Computed values

formula, space group, functional, result
La4Co2Ni, I-42d, DFT-r2SCAN, lanthanum 5d occupation number per atom 2.3; occupied La 5d band center relative to the Fermi level -1.88 eV; lanthanum 4f occupation number per atom 0.2; occupied La 4f band center relative to the Fermi level -1.36 eV; cobalt 3d occupation number per atom 8.0; occupied Co 3d band center relative to the Fermi level -1.39 eV
Y3Ga5SnO14, P321, DFT-r2SCAN, tin 5s occupation number per atom 0.6; occupied Sn 5s band center relative to the valence band maximum -5.92 eV; tin 5p occupation number per atom 0.9; occupied Sn 5p band center relative to the valence band maximum -3.38 eV; oxygen 2p occupation number per atom 5.0; occupied O 2p band center relative to the valence band maximum -1.83 eV
Ti2O3F, Pmn21, r²SCAN+U, titanium 3d occupation number per atom 2.0; occupied Ti 3d band center relative to the Fermi level -5.04 eV; oxygen 2p occupation number per atom 4.9; occupied O 2p band center relative to the Fermi level -5.26 eV; fluorine 2p occupation number per atom 5.6; occupied F 2p band center relative to the Fermi level -7.36 eV
Mo₄Hf, C2/m, DFT-r2SCAN, hafnium 5d occupation number per atom 3.1; occupied Hf 5d band center relative to the Fermi level -2.11 eV; molybdenum 4d occupation number per atom 5.2; occupied Mo 4d band center relative to the Fermi level -2.45 eV
MnF₄, C2/c, r²SCAN+U+rVV10, manganese 3d occupation number per atom 4.6; occupied Mn 3d band center relative to the valence band maximum -3.78 eV; fluorine 2p occupation number per atom 5.5; occupied F 2p band center relative to the valence band maximum -2.61 eV
RbGdO2, R-3m, DFT-r2SCAN, rubidium 4p occupation number per atom 5.9; occupied Rb 4p band center relative to the valence band maximum -10.17 eV; gadolinium 5d occupation number per atom 1.2; occupied Gd 5d band center relative to the valence band maximum -1.73 eV; gadolinium 4f occupation number per atom 7.1; occupied Gd 4f band center relative to the valence band maximum -2.04 eV
SrBaLi₂AsP, P3m1, DFT-r2SCAN, barium 5p occupation number per atom 6.0; occupied Ba 5p band center relative to the valence band maximum -13.13 eV; arsenic 4s occupation number per atom 1.7; occupied As 4s band center relative to the valence band maximum -9.27 eV; arsenic 4p occupation number per atom 5.0; occupied As 4p band center relative to the valence band maximum -1.20 eV
WLa₃O₆Cl₃, P6₃/m, DFT-r2SCAN, lanthanum 5d occupation number per atom 1.1; occupied La 5d band center relative to the valence band maximum -2.45 eV; lanthanum 4f occupation number per atom 0.2; occupied La 4f band center relative to the valence band maximum -1.41 eV; tungsten 5d occupation number per atom 3.0; occupied W 5d band center relative to the valence band maximum -4.15 eV
BaCaLa2Pt, P4/mmm, DFT-r2SCAN, barium 5p occupation number per atom 5.9; occupied Ba 5p band center relative to the Fermi level -14.49 eV; lanthanum 5d occupation number per atom 2.3; occupied La 5d band center relative to the Fermi level -1.53 eV; lanthanum 4f occupation number per atom 0.1; occupied La 4f band center relative to the Fermi level -2.16 eV
Pt₂TiScCa, I-4m2, DFT-r2SCAN, scandium 3d occupation number per atom 1.9; occupied Sc 3d band center relative to the Fermi level -2.44 eV; titanium 3d occupation number per atom 2.9; occupied Ti 3d band center relative to the Fermi level -1.91 eV; platinum 5d occupation number per atom 9.0; occupied Pt 5d band center relative to the Fermi level -3.99 eV
FeCdAgF₆, P4₂nm, r²SCAN+U, silver 4d occupation number per atom 9.9; occupied Ag 4d band center relative to the valence band maximum -0.78 eV; cadmium 4d occupation number per atom 10; occupied Cd 4d band center relative to the valence band maximum -7.03 eV; iron 3d occupation number per atom 5.5; occupied Fe 3d band center relative to the valence band maximum -6.94 eV
Sn₂Au₂Pd₃, C2/m, DFT-r2SCAN, tin 5p occupation number per atom 2.6; occupied Sn 5p band center relative to the Fermi level -4.10 eV
Al₂MnCr₃, P4mm, DFT-r2SCAN, chromium 3d occupation number per atom 5.1; occupied Cr 3d band center relative to the Fermi level -2.67 eV; manganese 3d occupation number per atom 5.7; occupied Mn 3d band center relative to the Fermi level -3.36 eV; aluminum 3p occupation number per atom 2.5; occupied Al 3p band center relative to the Fermi level -3.87 eV
K2U3N6, C2/m, DFT-r2SCAN, nitrogen 2p occupation number per atom 3.8; occupied N 2p band center relative to the valence band maximum -2.88 eV
K3Sr2PtO6, C2/m, DFT-r2SCAN, potassium 3p occupation number per atom 5.9; occupied K 3p band center relative to the valence band maximum -13.34 eV; platinum 5d occupation number per atom 7.4; occupied Pt 5d band center relative to the valence band maximum -4.11 eV; oxygen 2p occupation number per atom 5.1; occupied O 2p band center relative to the valence band maximum -2.17 eV
InNi₂P, Pmmn, DFT-r2SCAN, nickel 3d occupation number per atom 8.8; occupied Ni 3d band center relative to the Fermi level -2.51 eV; indium 5s occupation number per atom 1.3; occupied In 5s band center relative to the Fermi level -5.78 eV; indium 5p occupation number per atom 2.1; occupied In 5p band center relative to the Fermi level -3.76 eV
Ni₄Ti₂ZrAs₄, Pm, DFT-r2SCAN, zirconium 4d occupation number per atom 3.3; occupied Zr 4d band center relative to the Fermi level -3.11 eV; titanium 3d occupation number per atom 3.0; occupied Ti 3d band center relative to the Fermi level -2.31 eV; nickel 3d occupation number per atom 8.9; occupied Ni 3d band center relative to the Fermi level -2.34 eV
C₁₂H₈CaN₂O₆, P2₁/c, r²SCAN+rVV10, carbon 2p occupation number per atom 2.7; occupied C 2p band center relative to the valence band maximum -5.24 eV; oxygen 2p occupation number per atom 4.7; occupied O 2p band center relative to the valence band maximum -2.68 eV; nitrogen 2p occupation number per atom 2.5; occupied N 2p band center relative to the valence band maximum -7.15 eV
RaSrLaBiO6, P-1, DFT-r2SCAN, lanthanum 5d occupation number per atom 1.3; occupied La 5d band center relative to the valence band maximum -1.94 eV; lanthanum 4f occupation number per atom 0.3; occupied La 4f band center relative to the valence band maximum -0.96 eV; bismuth 6s occupation number per atom 1.0; occupied Bi 6s band center relative to the valence band maximum -7.87 eV
AuRh₅Sc₆, Cmmm, DFT-r2SCAN, scandium 3d occupation number per atom 1.8; occupied Sc 3d band center relative to the Fermi level -2.68 eV; rhodium 4d occupation number per atom 8.4; occupied Rh 4d band center relative to the Fermi level -2.91 eV; gold 5d occupation number per atom 9.5; occupied Au 5d band center relative to the Fermi level -5.79 eV
NaCl-type ScAs, -, DFT-r2SCAN, scandium 3d occupation number per atom 1.8; arsenic 4s occupation number per atom 1.6; occupied As 4s band center relative to the Fermi level -10.70 eV; arsenic 4p occupation number per atom 4.1; occupied As 4p band center relative to the Fermi level -2.63 eV
La₈AsP₃S₄, R-3m, r²SCAN+rVV10, lanthanum 5d occupation number per atom 2.0; lanthanum 4f occupation number per atom 0.2; occupied La 4f band center relative to the Fermi level -2.43 eV; arsenic 4s occupation number per atom 1.4; occupied As 4s band center relative to the Fermi level -10.48 eV; arsenic 4p occupation number per atom 3.7
Tl₂Ni(SO₄)₂·6H₂O, P2₁/c, r²SCAN+U, thallium 6s occupation number per atom 2.0; occupied Tl 6s band center relative to the valence band maximum -2.24 eV; thallium 6p occupation number per atom 0.4; occupied Tl 6p band center relative to the valence band maximum -2.98 eV; nickel 3d occupation number per atom 8.2; occupied Ni 3d band center relative to the valence band maximum -1.83 eV
Sr2HgBiP, P21/m, r²SCAN+rVV10, phosphorus 3p occupation number per atom 4.8; occupied P 3p band center relative to the Fermi level -2.20 eV